Calculated properties

## β-lithium aluminide, neutral Al vacancy (V<sub>Al</sub>), 32-atom cell
PBEsol results
electronic density of states near the Fermi level (within about 0.4 eV): 0.191 states/eV per atom

## fluorite-type PtGa<sub>2</sub>
LDA results
remark: doubtful
electronic density of states near the Fermi level (within about 0.4 eV): 0.373 states/eV per atom

## Si5C4Ge in Cm, neutral C vacancy (site 2 of 2), 30-atom cell
PBE+D3(BJ) results
electronic density of states near the Fermi level (within about 0.4 eV): 0.112 states/eV per atom

## tin tungstate in No. 109, neutral W vacancy (V<sub>W</sub>), 24-atom cell
r²SCAN results
electronic density of states near the Fermi level (within about 0.4 eV): 0.201 states/eV per atom